Simulation summary

* Fe2P-type Pt2Ge (space group P-62m): r2SCAN atomic volume 15.5 Å3/atom
* SrCr2O6 (strontium chromium oxide) (space group C2/m, #12): r2SCAN+U atomic volume 12.7 Å3/atom
* olivine-type Ca2SiSe4: r2SCAN atomic volume 28.4 Å3/atom
* CdZn2Te3 (cadmium zinc telluride) (space group Imm2, #44): r2SCAN atomic volume 30.6 Å3/atom
* Bi2SiO5 (bismuth metasilicate) (space group Cmc21, #36): HSE06 atomic volume 14.1 Å3/atom
* 2H-stannic sulfide: vdW-DF3-opt2 atomic volume 22.8 Å3/atom
* Sc11Se12 (scandium selenide) (space group Cmmm, #65): r2SCAN atomic volume 21.1 Å3/atom
* Ti3MoGa2 (space group P-3m1): r2SCAN atomic volume 15.5 Å3/atom
* Nb4NiGa (space group P4/mcc): r2SCAN atomic volume 16.4 Å3/atom
* Bi2TiO5 (space group Cmc21): HSE06 atomic volume 16.0 Å3/atom
* MgAl6O10 (magnesium aluminum oxide) (space group Cm, #8): r2SCAN0 atomic volume 9.1 Å3/atom
* Cu2MoO4 (copper molybdenum oxide) (space group I41/amd, #141): r2SCAN+U atomic volume 14.7 Å3/atom